First-principles data

We ran transition-state theory on r2SCAN+rVV10 on the reaction GeH3CH3(g) → GeH2CH3* + H* (dissociative adsorption) at facing atoms of two dimer rows (bare Si and bare Si) on bare silicon (001) wafer surface, 2×1 reconstructed (2.36 nm² cell) (remark: this method missed its lab check on barriers; a state with two lone dangling bonds may have a lower, spin-polarized form; the saddle may be that of another motion) and found that its log10 of the reaction rate per free site in s⁻¹ from the gas at 1 Torr and 600 °C is 4.4, its log10 of the reaction rate per free site in s⁻¹ from the gas at 1 Torr and 800 °C is 3.9, its log10 of the reaction rate per free site in s⁻¹ from the gas at 1 Torr and 1000 °C is 3.6, its log10 of the surface reaction rate constant in s⁻¹, starting from the adsorbed state, at 400 °C is 11.5, its log10 of the surface reaction rate constant in s⁻¹, starting from the adsorbed state, at 600 °C is 11.6 and its log10 of the surface reaction rate constant in s⁻¹, starting from the adsorbed state, at 800 °C is 11.7. When the etch step (*N)2(*NH)Si(NH2) + HCl(g) → (*N)2(*NH)SiCl + NH3(g) (HCl replacing NH2) on β-Si3N4(0001) surface with 6.0 NH2 and 6.0 NH groups per nm² (1.50 nm² cell) is calculated with transition-state theory on r2SCAN+rVV10 (remark: this method missed its lab check on barriers; a higher saddle may lie on the way; the saddle covers only a later part of the step), the log10 of the reaction rate per free site (s⁻¹) from the gas at 1 Torr and 250 °C is -6.6, the log10 of the reaction rate per free site (s⁻¹) from the gas at 1 Torr and 600 °C is -2.9, the log10 of the surface reaction rate constant in s⁻¹ at 25 °C, from the adsorbed state is -18.7, the log10 of the surface reaction rate constant in s⁻¹ at 250 °C, from the adsorbed state is -5.1 and the log10 of the surface reaction rate constant in s⁻¹ at 600 °C, from the adsorbed state is 2.3. When the reaction H2S(g) → SH* + H* (dissociative adsorption; SH goes to the In atom and H to the Sb atom) at two bonded surface atoms (bare In and bare Sb) on InSb(110) clean surface (1.80 nm² cell) is calculated with transition-state theory on HSE06-D3(BJ)//r2SCAN+rVV10 (remark: r2SCAN+rVV10 missed its lab check on barriers), the log10 of the reaction rate per free site in s⁻¹ from the gas at 1 Torr and 300 °C is -0.4, the log10 of the reaction rate per free site in s⁻¹ from the gas at 1 Torr and 400 °C is 0.1, the log10 of the reaction rate per free site in s⁻¹ from the gas at 1 Torr and 500 °C is 0.5, the log10 of the surface reaction rate constant in s⁻¹, starting from the adsorbed state, at 300 °C is 3.4, the log10 of the surface reaction rate constant in s⁻¹, starting from the adsorbed state, at 400 °C is 4.8 and the log10 of the surface reaction rate constant in s⁻¹, starting from the adsorbed state, at 500 °C is 5.9. We ran transition-state theory on rev-vdW-DF2//r2SCAN+rVV10 on the etch step (*Ge)2(*GeH)Ge(SH) + HF(g) → (*Ge)2(*GeH)GeF + H2S(g) (HF replacing SH) on slab of Ge(100)-(2×1) with one SH and one H bonded to every dimer, SH lining one side of the row and H the other (at the Ge that starts bonded to S at 2.27, Ge at 2.45, Ge at 2.46 and Ge at 2.51 Å, whose 2.27 Å bond breaks, 1.28 nm² cell) (remark: r2SCAN+rVV10 missed its lab check on barriers) and found that its log10 of the reaction rate per free site in s⁻¹ from the gas phase at 1 Torr and 25 °C is -6.4, its log10 of the reaction rate per free site in s⁻¹ from the gas phase at 1 Torr and 250 °C is -2.5, its log10 of the reaction rate per free site in s⁻¹ from the gas phase at 1 Torr and 600 °C is -0.3, its log10 k (k in s⁻¹, reaction from the adsorbed state, 25 °C) is -3.6, its log10 k (k in s⁻¹, reaction from the adsorbed state, 250 °C) is 3.3 and its log10 k (k in s⁻¹, reaction from the adsorbed state, 600 °C) is 7.0.